- Al4As6B3Sb (No. 44): PET-MAD-S 1.6 (machine-learned potential) (remark: without LO-TO splitting) ω_max(Γ) 617 cm⁻¹
- GaN4Sc2Y (No. 8): PBEsol (remark: without LO-TO splitting) ω_max(Γ) 622 cm⁻¹
- Hf3RuRh2 (P4/mmm): MACE-MPA-0 (machine-learned potential) (remark: without LO-TO splitting) ω_max(Γ) 159 cm⁻¹
- CuPdRh6 (No. 12): PBEsol (remark: without LO-TO splitting) ω_max(Γ) 246 cm⁻¹
- YGeSi (Cmcm): HSE06 (remark: without LO-TO splitting) ω_max(Γ) 444 cm⁻¹
- Cu4La2P3 (No. 119): PBEsol (remark: without LO-TO splitting) ω_max(Γ) 379 cm⁻¹
- Cd2Ti5Zn (No. 139): PET-OMAD-S (machine-learned potential) (remark: without LO-TO splitting) ω_max(Γ) 272 cm⁻¹
- Ag2ZnIn2S5 (Cm): PET-MAD-S 1.6 (machine-learned potential) (remark: without LO-TO splitting) ω_max(Γ) 345 cm⁻¹
- Al4W5 (P-3m1): PBEsol (remark: without LO-TO splitting) ω_max(Γ) 346 cm⁻¹
- Ce3Ge2Pt4Si2 (No. 71): PET-OMat-S (machine-learned potential) (remark: without LO-TO splitting) ω_max(Γ) 377 cm⁻¹
- ordered Ba0.5Sr0.5AsO3 (No. 8): MACE-MPA-0 (machine-learned potential) (remark: without LO-TO splitting) ω_max(Γ) 739 cm⁻¹
- ordered YTa0.5Nb0.5Sn (No. 115): PBEsol (remark: without LO-TO splitting) ω_max(Γ) 206 cm⁻¹
- Cd2Mg3Pt2 (No. 166): PET-OMat-S (machine-learned potential) (remark: without LO-TO splitting) ω_max(Γ) 300 cm⁻¹
- GaMn4Nb4Ni4Tl3 (No. 215): MACE-MPA-0 (machine-learned potential) (remark: not the ground state; without LO-TO splitting) ω_max(Γ) 203 cm⁻¹
- La2MnP4Pd3 (No. 115): HSE06 (remark: not the ground state; doubtful; without LO-TO splitting) ω_max(Γ) 306 cm⁻¹
- Sr4MgTe5 (I4/mmm): MACE-MPA-0 (machine-learned potential) (remark: without LO-TO splitting) ω_max(Γ) 185 cm⁻¹
- fluorite-type NiSi2, under biaxial strain of +1.5% in the (001) plane: PBEsol (remark: without LO-TO splitting) ω_max(Γ) 352 cm⁻¹
- Mn2NSb (No. 187): SevenNet-0 (machine-learned potential) (remark: not the ground state; without LO-TO splitting) ω_max(Γ) 280 cm⁻¹
- Ca2IrNbO6 (No. 225): r2SCAN (remark: without LO-TO splitting) ω_max(Γ) 892 cm⁻¹
- CoSbSr (No. 194): PBEsol (remark: without LO-TO splitting) ω_max(Γ) 250 cm⁻¹
- Ag2CuS4Sb (No. 121): PET-MAD-S 1.6 (machine-learned potential) (remark: without LO-TO splitting) ω_max(Γ) 322 cm⁻¹
- ordered Sn0.4Ge0.6S (No. 71): PET-OMAD-S (machine-learned potential) (remark: without LO-TO splitting) ω_max(Γ) 229 cm⁻¹
- NbNi8 (No. 139): SevenNet-l3i5 (machine-learned potential) (remark: without LO-TO splitting) ω_max(Γ) 260 cm⁻¹
- RhAg3Cu4 (I4/mmm): PBEsol (remark: without LO-TO splitting) ω_max(Γ) 229 cm⁻¹